DFT results

rMS-RPBEl run on PtAl3 (Cmcm) finished: volume = 15.1 Å³ per atom
PET-OMat-S (machine-learned potential) run on Ga5N3Sb2 (R3m) finished: volume = 17.5 Å³ per atom
DFT-HSE06 run on SrZn2Ga3 (P6/mmm) (remark: doubtful: it includes the strain energy of another functional's geometry) finished: formation energy = -0.24 eV per atom
DFT-PBEsol run on CsMgZnBO3Br2 (R3) finished: volume = 24.8 Å³ per atom
PET-OMAD-S+D3(BJ) (machine-learned potential) run on ordered NaBr0.5Cl0.5 (P4/mmm), superlattice with a 1 + 1 repeat finished: mean lattice thermal conductivity at 300 K = 3.561 W/(m K), lattice thermal conductivity across the c axis at 300 K = 3.811 W/(m K), lattice thermal conductivity along the c axis at 300 K = 3.061 W/(m K), mean lattice thermal conductivity at 300 K with a single isotope of each element = 3.583 W/(m K)
r2SCAN0+SOC run on PbB2SnO6 (R-3), uniaxial strain ε = +2% along [0001] finished: calculated band gap = 5.89 eV
DFT-PBEsol run on Nb2TaIr (P4_2/mmc) finished: phonon-limited resistivity at 300 K = 35.1 μΩ cm
PET-MAD-S 1.6 (machine-learned potential) run on La2W4SiGe3C2 (I4mm), +0.8% uniaxial strain along [110] finished: volume = 16.8 Å³ per atom